Calculated properties

Task: estimate the GGA-PBEsol result for TaW7 [C2/m].
Answer: bulk modulus 309 GPa

Task: estimate the vdW-DF-cx result for KCdN3O6 [R3].
Answer: bulk modulus 34 GPa

Task: estimate the MACE-MPA-0 (machine-learned potential) result for GeLiLuPt [F-43m].
Answer: bulk modulus 124 GPa

Task: estimate the HSE result for CoGeTi [P63mc].
Answer: bulk modulus 176 GPa

Q: What does MACE-MPA-0 (machine-learned potential) give for Au5InPd6 [P2/m] (constrained to the Pd6Au5Ag lattice)?
A: The bulk modulus is 143 GPa.

Q: What does MACE-MPA-0 (machine-learned potential) give for Cd2Mg2S5Zn [Cm]?
A: The bulk modulus is 56 GPa.

Task: estimate the GGA-PBEsol result for AuFe4Ti5 [P4/mmm].
Answer: bulk modulus 194 GPa

Q: What does rVV10 give for C3Nb5Se6Ta [Cm]?
A: The bulk modulus is 67 GPa.

Q: What does PET-OMat-S (machine-learned potential) give for NbTi [Pmmn]?
A: The bulk modulus is 121 GPa.

Task: estimate the SevenNet-0 (machine-learned potential) result for AuIn5Ni3Sn3 [Cm].
Answer: bulk modulus 75 GPa

Task: estimate the GGA-PBEsol result for GeO8Rb2Se2 [R-3m].
Answer: bulk modulus 44 GPa

Task: estimate the PET-OMat-S (machine-learned potential) result for TaTiN [P4/nmm].
Answer: bulk modulus 201 GPa

Task: estimate the LDA result for Cs2HgK2Sb2 [R-3m].
Answer: bulk modulus 16 GPa

Task: estimate the r²SCAN result for ClCsGeO6 [P312].
Answer: bulk modulus 70 GPa

Q: What does r²SCAN give for GaIr7 [Fm-3m]?
A: The bulk modulus is 343 GPa.

Q: What does MACE-MPA-0 (machine-learned potential) give for ZrV2C [Cmcm]?
A: The bulk modulus is 188 GPa.

Q: What does GGA-PBEsol give for O9PbSi4 [C2]?
A: The bulk modulus is 142 GPa.

Q: What does GGA-PBEsol give for AgMn3Ti8 [P4/mmm]?
A: The bulk modulus is 144 GPa.

Q: What does r²SCAN give for Mg3SSe2TeZn [Amm2]?
A: The bulk modulus is 50 GPa.

Task: estimate the PET-OMAD-S (machine-learned potential) result for K2PdS2 [Cmc21].
Answer: bulk modulus 34 GPa

Task: estimate the GGA-PBEsol result for Zn8Sn [I4/mmm] (on the lattice of Cu8Sn).
Answer: bulk modulus 224 GPa

Task: estimate the MACE-MPA-0 (machine-learned potential) result for PtRhW6 [P4/mmm].
Answer: bulk modulus 283 GPa

Task: estimate the HSE result for Ga2Rh2Sn [P-3m1].
Answer: bulk modulus 150 GPa

Task: estimate the PET-OMat-S (machine-learned potential) result for TiPdAl [P63/mmc].
Answer: bulk modulus 138 GPa